Relaxed structures from a DFT study of the etch step (*Ge)(*GeH)2Ge• + CF3I(g) → (*Ge)(*GeH)2GeI + CF3(g) (the dangling bond taking I from CF3I) on Ge(110), with one H on each top Ge atom

They can include metastable forms, forms that only their symmetry keeps from distorting, and reference structures, such as a clean host or a free molecule. Many lattices were held, and may come from another functional. Learned potentials proposed many of the starting structures, and made any amorphous part.

A slab (1 C, 3 F, 60 Ge, 23 H and 1 I atoms, net moment 1 μB), relaxed in r2SCAN+rVV10 with the first 24 atoms held:
88
Lattice="11.9997 0 0 0 11.3135 0 0 0 30" pbc="T T F"
H 2 0.518 6
H 6 0.518 6
H 10 0.518 6
H 0 3.724 6
H 4 3.724 6
H 8 3.724 6
H 2 6.175 6
H 6 6.175 6
H 10 6.175 6
H 0 9.381 6
H 4 9.381 6
H 8 9.381 6
Ge 2 1.414 7.253
Ge 6 1.414 7.253
Ge 10 1.414 7.253
Ge 0 2.828 7.253
Ge 4 2.828 7.253
Ge 8 2.828 7.253
Ge 2 7.071 7.253
Ge 6 7.071 7.253
Ge 10 7.071 7.253
Ge 0 8.485 7.253
Ge 4 8.485 7.253
Ge 8 8.485 7.253
Ge 2.001 -0.001 9.237
Ge 0 4.24 9.24
Ge 4.001 4.241 9.239
Ge 7.998 4.241 9.239
Ge 2 5.656 9.238
Ge 6 5.657 9.238
Ge 10 5.656 9.238
Ge -0.001 9.902 9.238
Ge 3.999 9.899 9.24
Ge 7.999 9.898 9.241
Ge 5.999 11.311 9.24
Ge 9.997 11.312 9.236
Ge 2.002 1.403 11.239
Ge 5.998 1.403 11.25
Ge 9.996 1.402 11.238
Ge -0.001 2.815 11.231
Ge 3.999 2.825 11.237
Ge 7.998 2.824 11.236
Ge 1.996 7.074 11.231
Ge 5.999 7.075 11.232
Ge 10.003 7.074 11.231
Ge 0 8.495 11.238
Ge 3.998 8.491 11.243
Ge 8 8.491 11.245
Ge -0.001 4.223 13.225
Ge 3.994 4.26 13.215
Ge 8 4.257 13.215
Ge 1.983 5.654 13.219
Ge 5.997 5.671 13.232
Ge 10.012 5.651 13.218
Ge 0.001 9.895 13.246
Ge 2.002 11.311 13.246
Ge 9.998 11.31 13.243
Ge 3.989 9.878 13.263
Ge 8.009 9.878 13.267
Ge 5.999 11.28 13.254
Ge 2.001 1.425 15.225
Ge 10.003 1.427 15.219
Ge 5.999 1.508 15.16
Ge 0.003 2.815 15.218
Ge 8.029 2.848 15.206
Ge 3.972 2.851 15.204
Ge 1.986 7.053 15.21
Ge 5.995 7.071 15.231
Ge 10.008 7.053 15.206
Ge 3.978 8.437 15.235
Ge 8.013 8.434 15.24
Ge 11.997 8.453 15.216
H 2.017 0.53 16.486
H 9.99 0.529 16.479
H 0 3.728 16.468
H 4.01 3.738 16.471
H 7.992 3.737 16.472
H 1.975 6.138 16.459
H 5.993 6.12 16.451
H 10.024 6.134 16.453
H 3.925 9.34 16.484
H 8.062 9.328 16.497
H 11.993 9.353 16.477
I 5.96 0.254 17.423
F 6.187 7.845 18.66
F 4.164 8.499 19.139
C 5.447 8.823 19.163
F 5.836 9.126 20.389

A slab (1 C, 3 F, 60 Ge, 23 H and 1 I atoms, net moment 1 μB), relaxed in r2SCAN+rVV10 with the first 24 atoms held:
88
Lattice="11.9997 0 0 0 11.3135 0 0 0 30" pbc="T T F"
H 2 0.518 6
H 6 0.518 6
H 10 0.518 6
H 0 3.724 6
H 4 3.724 6
H 8 3.724 6
H 2 6.175 6
H 6 6.175 6
H 10 6.175 6
H 0 9.381 6
H 4 9.381 6
H 8 9.381 6
Ge 2 1.414 7.253
Ge 6 1.414 7.253
Ge 10 1.414 7.253
Ge 0 2.828 7.253
Ge 4 2.828 7.253
Ge 8 2.828 7.253
Ge 2 7.071 7.253
Ge 6 7.071 7.253
Ge 10 7.071 7.253
Ge 0 8.485 7.253
Ge 4 8.485 7.253
Ge 8 8.485 7.253
Ge 0 4.239 9.241
Ge 4.001 4.241 9.239
Ge 7.998 4.241 9.239
Ge 1.999 5.657 9.238
Ge 6 5.658 9.24
Ge 10.001 5.656 9.238
Ge 0 9.901 9.239
Ge 4 9.897 9.242
Ge 8.001 9.897 9.242
Ge 2.002 11.311 9.237
Ge 6 11.31 9.239
Ge 9.999 11.311 9.237
Ge 2.002 1.4 11.241
Ge 5.999 1.404 11.246
Ge 9.998 1.399 11.241
Ge 0 2.813 11.232
Ge 3.999 2.824 11.236
Ge 8.001 2.823 11.235
Ge 1.997 7.074 11.232
Ge 6 7.075 11.236
Ge 10.004 7.074 11.231
Ge 0.001 8.495 11.241
Ge 3.999 8.492 11.247
Ge 8.001 8.491 11.246
Ge 0 4.219 13.227
Ge 3.997 4.261 13.213
Ge 8.004 4.26 13.212
Ge 1.984 5.651 13.218
Ge 6 5.673 13.237
Ge 10.016 5.652 13.216
Ge 2.003 11.31 13.249
Ge 6.001 11.282 13.249
Ge 9.999 11.308 13.249
Ge 0.002 9.893 13.252
Ge 3.991 9.877 13.272
Ge 8.011 9.876 13.271
Ge 6 1.519 15.145
Ge 1.999 1.425 15.228
Ge 10 1.423 15.229
Ge -0.001 2.814 15.224
Ge 3.969 2.853 15.2
Ge 8.032 2.853 15.199
Ge 1.99 7.046 15.21
Ge 10.015 7.047 15.207
Ge 6.002 7.069 15.239
Ge 0.003 8.448 15.221
Ge 3.983 8.43 15.244
Ge 8.02 8.431 15.244
H 10.033 6.119 16.446
H 2.023 0.533 16.492
H 9.971 0.532 16.494
H -0.001 3.729 16.473
H 4.019 3.739 16.468
H 7.983 3.741 16.465
H 1.976 6.126 16.456
H 6.001 6.121 16.462
H 0.005 9.344 16.484
H 3.926 9.321 16.503
H 8.075 9.324 16.501
I 5.994 0.244 17.397
F 6.168 7.99 18.597
C 5.726 9.03 19.289
F 4.458 8.866 19.623
F 6.477 9.236 20.357

A slab (1 C, 3 F, 60 Ge, 23 H and 1 I atoms, net moment 1 μB), relaxed in r2SCAN+rVV10 with the first 24 atoms held:
88
Lattice="11.9997 0 0 0 11.3135 0 0 0 30" pbc="T T F"
H 2 0.518 6
H 6 0.518 6
H 10 0.518 6
H 0 3.724 6
H 4 3.724 6
H 8 3.724 6
H 2 6.175 6
H 6 6.175 6
H 10 6.175 6
H 0 9.381 6
H 4 9.381 6
H 8 9.381 6
Ge 2 1.414 7.253
Ge 6 1.414 7.253
Ge 10 1.414 7.253
Ge 0 2.828 7.253
Ge 4 2.828 7.253
Ge 8 2.828 7.253
Ge 2 7.071 7.253
Ge 6 7.071 7.253
Ge 10 7.071 7.253
Ge 0 8.485 7.253
Ge 4 8.485 7.253
Ge 8 8.485 7.253
Ge 2.001 0.002 9.239
Ge 6 -0.001 9.235
Ge 9.999 0.001 9.238
Ge 3.999 4.244 9.24
Ge 7.999 4.243 9.24
Ge 11.998 4.242 9.24
Ge 1.998 5.658 9.239
Ge 5.999 5.658 9.242
Ge 9.999 5.658 9.239
Ge 0 9.901 9.239
Ge 4 9.899 9.238
Ge 7.999 9.898 9.239
Ge 2 1.414 11.237
Ge 6 1.417 11.232
Ge 10 1.412 11.238
Ge 0 2.832 11.239
Ge 4.001 2.833 11.245
Ge 8 2.832 11.242
Ge 1.999 7.072 11.235
Ge 5.999 7.069 11.241
Ge 10 7.073 11.235
Ge 0 8.493 11.241
Ge 4 8.49 11.239
Ge 7.999 8.489 11.241
Ge 2.002 0.004 13.237
Ge 5.999 0.01 13.25
Ge 9.997 0.004 13.239
Ge 0 4.245 13.238
Ge 4.001 4.245 13.243
Ge 8.002 4.248 13.236
Ge 1.996 5.661 13.237
Ge 6 5.659 13.247
Ge 10.005 5.665 13.236
Ge 0 9.905 13.241
Ge 4.003 9.903 13.236
Ge 7.996 9.903 13.237
Ge 2.002 1.432 15.216
Ge 6.002 1.408 15.249
Ge 9.997 1.436 15.215
Ge 0.001 2.816 15.216
Ge 4.011 2.804 15.229
Ge 7.988 2.809 15.215
Ge 1.997 7.087 15.214
Ge 6 7.095 15.224
Ge 10 7.09 15.216
Ge 0 8.478 15.22
Ge 3.995 8.475 15.212
Ge 8.002 8.48 15.217
H 1.983 0.52 16.467
H 10 0.53 16.472
H 0.001 3.722 16.472
H 3.993 3.724 16.476
H 8.006 3.729 16.464
H 1.999 6.181 16.471
H 5.999 6.188 16.481
H 10.001 6.182 16.471
H 0.001 9.383 16.478
H 3.978 9.388 16.461
H 8.016 9.395 16.466
F 6.009 10.257 18.205
F 4.22 0.156 18.29
C 5.375 11.201 18.896
I 6.587 1.67 19.022
F 5.114 10.73 20.113

A slab (1 C, 3 F, 60 Ge, 23 H and 1 I atoms, net moment 1 μB), relaxed in r2SCAN+rVV10 with the first 24 atoms held:
88
Lattice="11.9997 0 0 0 11.3135 0 0 0 30" pbc="T T F"
H 2 0.518 6
H 6 0.518 6
H 10 0.518 6
H 0 3.724 6
H 4 3.724 6
H 8 3.724 6
H 2 6.175 6
H 6 6.175 6
H 10 6.175 6
H 0 9.381 6
H 4 9.381 6
H 8 9.381 6
Ge 2 1.414 7.253
Ge 6 1.414 7.253
Ge 10 1.414 7.253
Ge 0 2.828 7.253
Ge 4 2.828 7.253
Ge 8 2.828 7.253
Ge 2 7.071 7.253
Ge 6 7.071 7.253
Ge 10 7.071 7.253
Ge 0 8.485 7.253
Ge 4 8.485 7.253
Ge 8 8.485 7.253
Ge 2.001 0.002 9.238
Ge 5.999 0 9.235
Ge 9.999 0.001 9.238
Ge 0 4.242 9.24
Ge 4 4.241 9.242
Ge 8 4.242 9.24
Ge 2 5.657 9.239
Ge 6 5.657 9.241
Ge 10.001 5.657 9.239
Ge 0 9.901 9.239
Ge 4 9.899 9.239
Ge 7.999 9.899 9.239
Ge 2.001 1.412 11.238
Ge 6.001 1.414 11.235
Ge 10.002 1.412 11.238
Ge 0.002 2.833 11.241
Ge 4.002 2.83 11.247
Ge 8.001 2.829 11.242
Ge 2 7.072 11.235
Ge 5.999 7.067 11.24
Ge 10.002 7.073 11.234
Ge 0.001 8.492 11.239
Ge 4.001 8.489 11.24
Ge 7.999 8.488 11.24
Ge 2.004 0.002 13.237
Ge 10.001 0 13.237
Ge 0.002 4.249 13.239
Ge 3.999 4.243 13.246
Ge 8.005 4.247 13.234
Ge 1.999 5.666 13.239
Ge 6.001 5.653 13.243
Ge 10.005 5.668 13.236
Ge 0.003 9.901 13.239
Ge 4.005 9.901 13.238
Ge 7.999 9.9 13.237
Ge 6.002 0.005 13.251
Ge 2 1.43 15.214
Ge 6.006 1.41 15.246
Ge 10.003 1.432 15.211
Ge 0.003 2.818 15.213
Ge 4.009 2.803 15.232
Ge 7.997 2.808 15.212
Ge 2.002 7.091 15.22
Ge 6.002 7.086 15.218
Ge 10.001 7.092 15.219
Ge 0.003 8.478 15.221
Ge 4.004 8.475 15.216
Ge 7.999 8.477 15.218
H 1.976 0.519 16.465
H 10.009 0.529 16.469
H 0.002 3.72 16.473
H 3.986 3.715 16.484
H 8.024 3.729 16.461
H 2.002 6.181 16.474
H 6.001 6.18 16.475
H 10.003 6.181 16.472
H 0.002 9.386 16.476
H 4.01 9.386 16.469
H 7.993 9.389 16.471
F 4.31 0.348 18.122
I 6.335 2.234 19.013
C 4.698 0.855 19.291
F 3.659 1.477 19.844
F 5.064 11.165 20.084

A slab (1 C, 3 F, 60 Ge, 23 H and 1 I atoms, net moment 1 μB), relaxed in r2SCAN+rVV10 with the first 24 atoms held:
88
Lattice="11.9997 0 0 0 11.3135 0 0 0 30" pbc="T T F"
H 2 0.518 6
H 6 0.518 6
H 10 0.518 6
H 0 3.724 6
H 4 3.724 6
H 8 3.724 6
H 2 6.175 6
H 6 6.175 6
H 10 6.175 6
H 0 9.381 6
H 4 9.381 6
H 8 9.381 6
Ge 2 1.414 7.253
Ge 6 1.414 7.253
Ge 10 1.414 7.253
Ge 0 2.828 7.253
Ge 4 2.828 7.253
Ge 8 2.828 7.253
Ge 2 7.071 7.253
Ge 6 7.071 7.253
Ge 10 7.071 7.253
Ge 0 8.485 7.253
Ge 4 8.485 7.253
Ge 8 8.485 7.253
Ge 0 4.24 9.24
Ge 4.001 4.242 9.238
Ge 7.999 4.242 9.238
Ge 1.999 5.657 9.239
Ge 6 5.659 9.241
Ge 10 5.657 9.238
Ge 0 9.901 9.239
Ge 3.999 9.898 9.241
Ge 8.001 9.897 9.242
Ge 2.001 11.312 9.237
Ge 6 11.309 9.239
Ge 9.998 11.312 9.237
Ge 2.001 1.402 11.24
Ge 6 1.406 11.244
Ge 9.999 1.401 11.241
Ge 0 2.816 11.233
Ge 3.998 2.825 11.234
Ge 8.001 2.824 11.235
Ge 1.996 7.075 11.232
Ge 5.999 7.076 11.235
Ge 10.002 7.075 11.231
Ge -0.001 8.496 11.242
Ge 3.999 8.493 11.246
Ge 8 8.493 11.247
Ge -0.001 4.222 13.227
Ge 3.997 4.263 13.209
Ge 8.002 4.264 13.21
Ge 1.983 5.654 13.22
Ge 5.999 5.676 13.239
Ge 10.015 5.654 13.219
Ge 2.002 11.311 13.247
Ge 6 11.284 13.246
Ge 9.999 11.31 13.25
Ge 0.002 9.893 13.254
Ge 3.99 9.88 13.268
Ge 8.01 9.879 13.27
Ge 5.999 1.525 15.139
Ge 1.998 1.427 15.226
Ge 9.999 1.427 15.228
Ge -0.001 2.817 15.225
Ge 3.966 2.856 15.198
Ge 8.031 2.857 15.199
Ge 1.991 7.048 15.212
Ge 10.013 7.05 15.211
Ge 6.001 7.076 15.241
Ge 0.003 8.449 15.223
Ge 3.981 8.437 15.242
Ge 8.02 8.436 15.244
H 2.022 0.536 16.491
H 9.972 0.537 16.494
H 0 3.729 16.475
H 4.014 3.745 16.464
H 7.982 3.743 16.467
H 1.98 6.129 16.458
H 5.999 6.132 16.466
H 10.027 6.125 16.453
H 0.006 9.344 16.487
H 3.92 9.33 16.5
H 8.077 9.329 16.502
I 5.991 0.255 17.394
F 6.009 8.057 18.576
C 5.731 9.135 19.296
F 4.49 9.085 19.748
F 6.592 9.27 20.289
